First-principles data

| formula | space group | system | functional | remark | result |
|---|---|---|---|---|---|
| amorphous Al$_2$O$_3$ film surface with an areal OH density of 7.2/nm² | - | bis(ethylbenzene)molybdenum adsorbed on a full inhibitor layer of butylphosphonic acid (bound by BuPO3H2 + OH* → PC4H10O3* + H2O; 5.4 per nm²), less one molecule per cell,, 1.11 nm² slab cell, gas phase at 10 Pa | transition-state theory on rev-vdW-DF2//r²SCAN+rVV10 | not checked against measurements; crowded by its periodic images; one patch of a glass that a learned potential made; the reference layer relaxed to a lower form; the slab has a lower form; with estimated vibrations | log10 of the equilibrium fractional coverage by the intact molecule, ignoring reactions (250 °C) -7.3 |
| gaseous GeCl2(OEt) | - | name: dichloro(ethoxo)germanium | binary-encounter-Bethe (BEB) theory on Hartree-Fock orbitals with an ωB97M-V threshold | not checked against measurements | total electron-impact ionization cross section at 70 eV 15.2 Å²; total electron-impact ionization cross section at 100 eV 14.9 Å²; total electron-impact ionization cross section at 200 eV 11.8 Å²; total electron-impact ionization cross section at 500 eV 6.91 Å²; total electron-impact ionization cross section at 1000 eV 4.18 Å² |
| cubic CaF$_2$ | - | F-site vacancy, ground-state configuration in each charge state | DD-r²SCAN | the supercell may bias an open shell's anisotropy; not checked against measurements | isotropic principal value of the elastic dipole (positive if it expands the crystal) (charge 0) 0.8 eV |
| (2×1)-reconstructed Si(100) surface with each dimer atom capped by a single H | - | band of the bend of SiH bonded to three Si (8 modes per cell) at the reacting site after the step Si-H* + MoCl5 → Si-MoCl4* + HCl, computational cell 1.2 nm² in area | r²SCAN+rVV10 | not checked against measurements; this method's intensities are noisy on Si and Ge, and weak ones by twofold or more; the product may have lower forms | infrared intensity (per cell, field normal to the surface) 1.0 km/mol |
| a-In–Ga–Zn–O with cation ratio In:Ga:Zn = 2:3:1 | - | O atom (bonded to 2 In and 2 Zn; 2.55 Å from the defect) at interstitial H (charge -1; as H on metal; nearest metals In at 1.8 Å, Ga at 1.8 Å, Zn at 2.8 Å, Ga at 3.0 Å and In at 3.1 Å) | r2SCAN | such values missed their lab check; a learned potential made the glass; usually not the lowest form at this charge | quadrupole coupling C_Q of ¹⁷O 1.23 MHz; field-gradient asymmetry η 0.58 |
| gaseous SiF2Br2⁻ | - | doublet, anion of: dibromodifluorosilane | ωB97X-D3(BJ) | - | zero-point energy 0.195 eV; lowest harmonic wavenumber 91 cm-1; highest harmonic wavenumber 846 cm-1 |
| reaction Al(N(CH3)2)(iPr-amd)* → Al(iPr-amd)* + N(CH3)2* on Al-terminated θ-CuAl2(001) | - | iPr-amd: N,N'-diisopropylacetamidinate | harmonic transition-state theory on r²SCAN+rVV10//rev-vdW-DF2 | the same calculation in rev-vdW-DF2 missed its lab check on barriers | log10 of the forward rate constant in s⁻¹ (200 °C) 1.3; log10 of the forward rate constant in s⁻¹ (300 °C) 3.5; log10 of the forward rate constant in s⁻¹ (400 °C) 5.1; log10 of the backward rate constant in s⁻¹ (300 °C, per site at unit coverages) 6.7 |
| gas-phase EI fragmentation CH$_2$Br$_2$ + e⁻ → [CHBr$_2$]⁺ + H + 2e⁻ | - | - | CCSD(T)//ωB97X-D3(BJ) | - | thermochemical threshold energy at 0 K 12.20 eV |
| unsupported (101) nanosheet comprising 3 cationic layers of orthorhombic Pca21-ZrO$_2$ | - | c as the polar axis, unpassivated, surface polarity assigned as cleaved | LDA on r²SCAN+rVV10 geometries | not checked against measurements | energy of the crystal that it was cut from relative to the bulk monoclinic (P21/c) phase 40.1 meV per cation |
| the gas-phase dissociation Si(NH2)(NMe2) → Si(NMe2) + NH2 | - | - | B2GP-PLYP-D3(BJ)//ωB97X-D3(BJ) | not checked against measurements | bond dissociation energy at 0 K 4.14 eV |
| initially bare TiN(100), then modified (N replaced by 3 Cl: 1.4 per nm²) | - | recoil ejection of Cl from the surface, outermost Cl atom with 1 Cl-Ti bond to the surface, 4.37 eV recoil along the outward surface normal, 0.71 nm² cell, 0 K, single trajectory | r²SCAN molecular dynamics | the fragment may still share charge with the slab where its flight was stopped | gain in potential energy (at 10.64 fs) 0.70 eV; gain in potential energy (at 23.6 fs) 1.71 eV; gain in potential energy (at 39.05 fs) 2.48 eV; gain in potential energy (at 55.89 fs) 2.83 eV; gain in potential energy (at 72.73 fs) 2.86 eV |
| amorphous In-Zn-O with In:Zn = 5:1 | - | In atom (bonded to 5 O; 2.93 Å from the defect) at interstitial H (charge -1; as H on metal; nearest metals In at 1.9 Å, In at 2.0 Å, In at 2.7 Å, In at 2.9 Å and In at 3.4 Å) | r2SCAN | not checked against measurements; a learned potential made the glass; usually not the lowest form at this charge; includes a lasting rearrangement of the glass; without the cell's charged background, about 0.2 eV higher per unit of positive charge; with the core hole its sign may differ | initial-state In 1s binding-energy shift (relative to its element's mean in the defect-free film) 0.34 eV; initial-state In 1s binding-energy shift (relative to the same atom without the defect) 0.07 eV |
| amorphous InGaZnO4 (cooled at 270 K/ps) | - | O atom (bonded to 2 In and 2 Zn; 3.51 Å from the defect) at an O vacancy holding one H (charge -1; as H on metal; the missing O was bonded to 1 In, 1 Ga and 1 Zn; nearest metals Zn at 1.6 Å, In at 2.0 Å, Ga at 2.5 Å, Zn at 3.1 Å and Zn at 3.5 Å) | r2SCAN | not checked against measurements; a learned potential made the glass; it may ionize in a larger cell; metals trap two of the electrons, and in HSE06 such forms are almost never as stable as charge +1; includes a lasting rearrangement of the glass; without the cell's charged background, about 0.2 eV higher per unit of positive charge; with the core hole its sign may differ | initial-state O 1s binding-energy shift (relative to its element's mean in the defect-free film) -0.19 eV; initial-state O 1s binding-energy shift (relative to the same atom without the defect) -0.25 eV |
| N$_2$ on a (2×2)-O overlayer at fcc hollows on Ir(111), θ_O = 1/4 ML | - | non-dissociative adsorption, θ = 0.98 nm⁻² | r²SCAN+rVV10 | - | shortest bond from adsorbate N to surface Ir 1.93 Å; largest change in N-N bond length on adsorption 0.016 Å |
| α-cristobalite SiO2(101) with 4.9 NH2 per nm² | - | surface Si atom (bonded to 4 O; 2.4 Å below the surface's top heavy atom; one of 4 alike) | HSE06 ΔSCF on r²SCAN+rVV10 geometries | its lab check passed, but had no case like this; one of several forms of this termination; the surface is metastable, as it has a lower form | core-level Si 2p3/2 binding energy (from the vacuum level, calibrated to one measured line) 107.13 eV; core-level Si 2p3/2 binding-energy shift (relative to the substrate's own line) 0.09 eV |
| TiCl$_4$ adsorbed on the fluorinated m-HfO$_2$($\bar{1}$11) surface with a surface F density of 18.3 nm⁻² | - | non-dissociative adsorption, θ = 0.76 nm⁻² | RPA@PBEsol//r²SCAN+rVV10 | not checked against measurements; partly dissociated, with a bond stretched by over 18%; the surface is metastable, as it has a lower form; a bond of the surface opens | adsorption energy (negative if bound) -0.99 eV |
| CoAl | Pm-3m | Cl trapped at a vacancy of Co, Cl next to 8 Al and 5 Co | r2SCAN | not checked against measurements; run without spin, though r2SCAN would give the crystal moments; the small cell strains the interstitial, raising its energy | binding energy of interstitial Cl to the vacancy (positive if they attract, without zero-point energy) 3.91 eV; binding energy of interstitial Cl to the vacancy (positive if they attract, with zero-point energy) 3.95 eV |
| a parallel bilayer of WS2 sliding from AbA BcB to AbA CaC stacking | - | under a vertical pressure of 0.5 GPa, sites lettered from the bottom, anions in capitals | rev-vdW-DF2 | the same calculation in r2SCAN+rVV10 missed its lab check; sensitive to the choice of valence shells | width of a shear domain wall (Frenkel-Kontorova model) 3.84 nm |
| the reaction cyclo[CH(SiH)CHCHCHCH]* → (Cp)* + SiH* on Ni/Si-terminated NiSi(111) | - | - | rev-vdW-DF2 | this method missed its lab check | activation barrier from the adsorbed reactant 0.51 eV |
| one Xe atom on free-standing graphene with a six-atom hole (one ring) whose 6 rim atoms are replaced by O | - | - | transition-state theory on HSE06-D3(BJ) on r²SCAN+rVV10 geometries | not checked against measurements; rough, by a factor of ten or more; no tunnelling | log10 of the rate of crossing the barrier through the sheet in s⁻¹ (per opening, from the gas at 1 bar, 25 °C) -17.5; log10 of the rate of crossing the barrier through the sheet in s⁻¹ (per opening, from the gas at 1 bar, 400 °C) -4.6 |
| GaN | - | Fe at the Ga position neighboring H at an interstitial site, charge +1, spin 5/2, about C3v symmetry, nucleus: Ga with 4 N at 1.94 to 1.95 Å, 3.32 Å from the atom with the most spin, mean of 6 alike | r²SCAN on HSE06 geometries | the isotropic part lacks core polarization; in a test radical the isotropic part was over 25% off the all-electron value | isotropic ⁶⁹Ga hyperfine coupling a 10.1 MHz; axial ⁶⁹Ga hyperfine coupling b (A∥ = a + 2b) 1.38 MHz |
| the reaction AlH3Br* → AlH2Br* + H* on Al/Sc-terminated Al3Sc(111) | - | - | RPBE//rev-vdW-DF2 | the saddle has no imaginary mode on a rigid slab; the saddle is mainly another motion than the bond's breaking; the top lies below the separated reactants or products | activation barrier from the adsorbed reactant -0.09 eV |
| gaseous butyrolactone⁺ | - | doublet, cation of: γ-butyrolactone | ωB97X-D3(BJ) | - | zero-point energy 2.668 eV |
| amorphous In-Zn-O with In:Zn = 1:1 | - | O atom (of a hydroxyl; neighbours In at 2.15 Å (which has 6 O), In at 2.23 Å (5 O), In at 2.43 Å (5 O); H at 0.976 Å; 0.98 Å from the defect) at interstitial H (charge -1; as a hydroxyl; nearest metals In at 2.6 Å, In at 2.6 Å, Zn at 2.7 Å, In at 2.7 Å and Zn at 2.7 Å) | LAK ΔSCF on r²SCAN geometries | a learned potential made the glass; the structure isn't a minimum in HSE06; it may ionize in a larger cell; metals trap two of the electrons, and in HSE06 such forms are almost never as stable as charge +1; includes a lasting rearrangement of the glass; without the cell's charged background, about 0.2 eV higher per unit of positive charge | core-level O 1s binding-energy shift (relative to its element's mean in the defect-free film) 1.84 eV |